{"compound": "CH3C(C)CH on N-precovered Ru(0001) (3.9 N/nm²)", "system": "slab cell with a surface area of 1.02 nm²", "method": "rev-vdW-DF2", "remark": "the layer rearranges into a higher form than its reference, and a lower one may exist; the search may have missed a lower arrangement of the layer", "shortest C-Ru distance (adsorbate C, surface Ru) [angstrom]": 1.96, "maximum C–C bond distance in the adsorbate [angstrom]": 1.50, "length of the C–H bond in the adsorbed state [angstrom]": 1.10}